LAK on r2SCAN geometries run on amorphous In-Ga-Zn oxide (In:Ga:Zn = 2:1:2), O atom (bonded to 2 In and 1 Zn; 3.93 Å from the defect) at interstitial H (charge +1; as a hydroxyl; nearest metals In at 2.6 Å, In at 2.7 Å, Ga at 2.7 Å, In at 2.8 Å and In at 3.0 Å) (remark: such values missed their lab check; a learned potential made the glass) finished: ¹⁷O C_Q = 4.69 MHz
r2SCAN+rVV10//rev-vdW-DF2 run on reaction CH2CH(CH)O* + O* → CHCH(CH)O* + OH* on the Ir(100) surface (remark: the same calculation in rev-vdW-DF2 missed its lab check) finished: barrier height from the separately adsorbed reactants = 1.22 eV
r2SCAN+rVV10 run on one Mn atom on free-standing pristine monolayer 1H-WSe2, at 2% biaxial tension, where it lands (remark: the spin state depends on the k-mesh) finished: Hirshfeld spin population of Mn, N↑ − N↓ = 5.38 μB, net spin magnetization = 5 μB
HISS run on wurtzite GaN (space group P63mc), Ca on Ga's site next to P on N's site, net spin 0 μB at charge +1 and 1 μB at charge 0, in a metastable form at charge +1 (remark: it has rearranged away from the named sites; a lower electronic state was found; such values missed their lab check) finished: relaxation energy in charge state +1, from the equilibrium geometry of charge state 0 = 1.50 eV, relaxation energy in charge state 0, from the equilibrium geometry of charge state +1 = 3.12 eV
RPBE run on P-decorated Σ5 (210)[001] symmetric tilt grain boundary in bcc W, 1.11 solute atoms/nm² (remark: the same calculation in r2SCAN missed its lab check) finished: most negative segregation energy among the sites, from the most stable site in bulk W (negative = attractive) = -3.17 eV
transition-state theory with Eckart tunneling on PW6B95-D3(BJ)//ωB97X-D3(BJ) run on oxidative addition reaction Ru(CH2CHCH2)2 + CH4 → RuH(CH2CHCH2)2(CH3) in the gas phase (remark: the same calculation in ωB97M-V missed its lab check on rates; may be far slower at low pressure) finished: log10 of the high-pressure-limit rate constant (cm³ molecule⁻¹ s⁻¹) at 100 °C = -18.7, log10 of the high-pressure-limit rate constant (cm³ molecule⁻¹ s⁻¹) at 200 °C = -17.6, log10 of the high-pressure-limit rate constant (cm³ molecule⁻¹ s⁻¹) at 300 °C = -16.8, log10 of the high-pressure-limit rate constant (cm³ molecule⁻¹ s⁻¹) at 400 °C = -16.2
ωB97M-V/SMD//B3LYP-D4 run on the first transition state in the aqueous cleavage of the Si-N bond of SiF3-NHSiH3 (a cluster model of silicon nitride) by HF2⁻, 6 further explicit waters, etchant at 1 mol/L, associative path; at this point: Si-O forms (remark: the vibrations don't confirm a saddle) finished: Wiberg index of the scissile Si–N bond to the leaving group = 0.87, IAO-derived charge of the silicon center = 2.06 e, leaving-nitrogen IAO charge = -1.20 e
LAK on r2SCAN geometries run on amorphous In-Ga-Zn-O (In:Ga:Zn = 2:1:3), Zn atom (neighbours O at 1.92, 1.93 and 2.04 Å; H at 1.69 Å; nearest metal In at 2.76 Å; 1.69 Å from the defect) at an O vacancy holding one H (charge +1; as H on metal; the missing O was bonded to 1 In, 1 Ga and 1 Zn; nearest metals Zn at 1.9 Å, In at 2.2 Å, In at 3.0 Å, Zn at 3.1 Å and Zn at 3.1 Å) (remark: such values missed their lab check; a learned potential made the glass; includes a lasting rearrangement of the glass) finished: QCC C_Q for Zn-67 = 15.9 MHz, EFG asymmetry parameter η = 0.70